Within r²SCAN, Cu4Au5Ga2 in C2/m is found to have a mean Bader basin volume V_Bader of Cu of 11.6 Å^3, a mean Bader basin volume V_Bader of Au of 18.6 Å^3 and a mean Bader basin volume V_Bader of Ga of 12.9 Å^3.
VNi2Ir2 in C2/m was studied in r²SCAN, where its average interband contribution to Im(ε) in the 800–2500 nm range equals 62.